{"formula": "chalcopyrite CuInTe2", "case": "Si dopant on a Cu site, 1 out of 8", "xc": "r2SCAN", "ΔE_sub [eV]": 2.98}
{"formula": "cubic TiAl3", "case": "Re dopant on an Al site, 1 out of 24", "xc": "vdW-DF2", "remark": "doubtful: it includes the strain energy of another functional's geometry", "ΔE_sub [eV]": -0.45}
{"formula": "TaCoGe", "sg": "F-43m", "case": "Ni substituting for Co, 1 in 8", "xc": "r²SCAN+rVV10", "ΔE_sub [eV]": 0.75}
{"formula": "Cs3LaI6", "sg": "P4_2/m, No. 84", "case": "Y dopant on a La site, 1 out of 4", "xc": "PBEsol", "ΔE_sub [eV]": 0.25}
{"formula": "Ga2B2P3Sb", "sg": "P1, No. 1", "case": "Se dopant on a P site (site 2 of 6), 1 out of 12", "xc": "MACE-MPA-0 (machine-learned potential)", "ΔE_sub [eV]": 0.21}
{"formula": "SrIn2SnO6", "sg": "R3", "case": "Ca substituting for Sr, 1 in 4", "xc": "PBEsol", "ΔE_sub [eV]": -0.32}
{"formula": "Y4CoCu3", "sg": "Pmm2, No. 25", "case": "Mn dopant on a Co site, 1 out of 4", "xc": "r2SCAN", "ΔE_sub [eV]": -0.29}
{"formula": "La2Au4GaGe3", "sg": "P-4m2", "case": "Cu substituting for Ga, 1 in 4", "xc": "PBEsol", "ΔE_sub [eV]": 0.78}
{"formula": "Zn6SeTe5", "sg": "Cm, No. 8", "case": "Al dopant on a Zn site (site 3 of 6), 1 out of 18", "xc": "HSE06", "remark": "doubtful: it includes the strain energy of another functional's geometry", "ΔE_sub [eV]": 1.49}
{"formula": "InAl5", "sg": "P4/mmm, No. 123", "case": "Si dopant on an Al site (site 1 of 3), 1 out of 20", "xc": "r²SCAN+SOC", "remark": "doubtful", "ΔE_sub [eV]": 0.46}
{"formula": "Sn2Ge4SeTe5", "sg": "P3m1, No. 156", "case": "Sb dopant on a Sn site (3-fold site), 1 out of 6", "xc": "HSE06", "remark": "doubtful: it includes the strain energy of another functional's geometry", "ΔE_sub [eV]": 1.31}
{"formula": "scheelite-type BaWO4", "sg": "I41/a", "case": "Cs substituting for Ba, 1 in 4", "xc": "r2SCAN", "ΔE_sub [eV]": 6.21}
{"formula": "CuIn", "sg": "P6_3/mmc, No. 194", "case": "Sn dopant on an In site, 1 out of 12", "xc": "r²SCAN+D3(BJ)+SOC", "remark": "doubtful: it includes the strain energy of another functional's geometry", "ΔE_sub [eV]": 0.19}
{"formula": "MgScAg2F7", "sg": "Imm2", "case": "Br substituting for F (site 1 of 6), 1 in 28", "xc": "SevenNet-0 (machine-learned potential)", "ΔE_sub [eV]": 2.20}
{"formula": "Ta7NbC4", "sg": "P3m1, No. 156", "case": "N dopant on a C site (site 4 of 4), 1 out of 16", "xc": "MACE-MPA-0 (machine-learned potential)", "ΔE_sub [eV]": -0.34}
{"formula": "Ti3Ni4Ge2Si2", "sg": "C2/m, No. 12", "case": "Au dopant on a Ni site, 1 out of 12", "xc": "OFR2", "remark": "doubtful: it includes the strain energy of another functional's geometry", "ΔE_sub [eV]": 1.66}
{"formula": "La2AuAl7", "sg": "P4mm, No. 99", "case": "Pb dopant on an Al site (site 2 of 5), 1 out of 28", "xc": "r2SCAN", "ΔE_sub [eV]": 0.95}
{"formula": "YAg2Si2", "sg": "I4/mmm, No. 139", "case": "Ca dopant on an Y site, 1 out of 5", "xc": "HSE06", "ΔE_sub [eV]": 0.78}
{"formula": "Ba3PAs", "sg": "Cmmm, No. 65", "case": "Ge dopant on an As site (4-fold site), 1 out of 6", "xc": "r²SCAN+D3(BJ)-ATM", "ΔE_sub [eV]": 1.95}
{"formula": "Cu3In", "sg": "C2/m, No. 12", "case": "Ga dopant on an In site, 1 out of 8", "xc": "r2SCAN", "ΔE_sub [eV]": -0.37}
{"formula": "cubic Laves phase UIr2", "case": "La dopant on a U site, 1 out of 8", "xc": "SOGGA", "remark": "doubtful: it includes the strain energy of another functional's geometry", "ΔE_sub [eV]": -0.28}
{"formula": "L12 TaRh3", "sg": "Pm-3m", "case": "Zr substituting for Ta, 1 in 8", "xc": "BLYP", "remark": "doubtful: it includes the strain energy of another functional's geometry", "ΔE_sub [eV]": -0.67}
{"formula": "Nb6RhAu", "sg": "Pm-3", "case": "Pd substituting for Au, 1 in 4", "xc": "PBEsol", "ΔE_sub [eV]": -0.13}
{"formula": "monoclinic ZnMoO4", "case": "Pb dopant on a Zn site, 1 out of 8", "xc": "PET-MAD-S 1.6 (machine-learned potential)", "ΔE_sub [eV]": 1.61}
{"formula": "MnCo2Ge", "sg": "Fm-3m", "case": "Au substituting for Ge, 1 in 8", "xc": "r²SCAN+rVV10", "ΔE_sub [eV]": 2.20}
{"formula": "Mg2Ni3As", "sg": "R-3m, No. 166", "case": "Zn dopant on a Ni site, 1 out of 12", "xc": "AM05", "remark": "doubtful: it includes the strain energy of another functional's geometry", "ΔE_sub [eV]": 0.59}
{"formula": "MnFe2Al", "sg": "I4/mmm, No. 139", "case": "Ag dopant on a Mn site, 1 out of 8", "xc": "r2SCAN", "remark": "doubtful: it includes the strain energy of another functional's geometry", "ΔE_sub [eV]": 3.39}
{"formula": "InSiTe3", "sg": "P-31m, No. 162", "case": "Rh dopant on an In site, 1 out of 6", "xc": "GAM", "remark": "doubtful: it includes the strain energy of another functional's geometry", "ΔE_sub [eV]": -0.03}
{"formula": "Ca5Ir3O12", "sg": "P-62m, No. 189", "case": "Na dopant on an Ir site, 1 out of 6", "xc": "PET-OMAD-S (machine-learned potential)", "ΔE_sub [eV]": 1.45}
{"formula": "InGa3P3As", "sg": "Cm", "case": "Sb substituting for P (site 2 of 4), 1 in 12", "xc": "r2SCAN", "ΔE_sub [eV]": 0.87}
{"formula": "YPd2Al", "sg": "P6_3/mmc, No. 194", "case": "Ni dopant on an Al site, 1 out of 8", "xc": "SOGGA", "remark": "doubtful", "ΔE_sub [eV]": 1.53}
{"formula": "La2BiO2", "sg": "I4/mmm", "case": "Se substituting for O, 1 in 10", "xc": "r²SCAN+rVV10", "ΔE_sub [eV]": 5.48}